Computed values

Crystal  Space group  System  Functional  Remark  ⁹¹Zr isotropic hyperfine coupling constant [MHz]
monoclinic zirconium oxide  -  Ba at the Zr position (Ba_Zr), charge -1, spin 1/2, about C1 symmetry, nucleus: Zr with 7 O at 2.05 to 2.23 Å, 2.19 Å from the atom with the most spin  HSE06 hybrid DFT  this charge is never the stable one; the isotropic part is numerically unsure by about 3 MHz; the isotropic part lacks core polarization  5.88
HZO  Pc, no. 7  vacancy-La pair (v_O–La_Hf), polar orthorhombic phase, Hf and Zr in alternate (001) planes, charge 0, spin 1/2, on the O site with 2 Hf and 1 Zr at a mean 2.11 Å, about C1 symmetry, nucleus: Zr with 7 O at 2.04 to 2.27 Å, 3.53 Å from the atom with the most spin  r²SCAN on HSE06 geometries  the isotropic part is numerically unsure by about 3 MHz; the isotropic part lacks core polarization; in a test radical the isotropic part was over 25% off the all-electron value  -12.9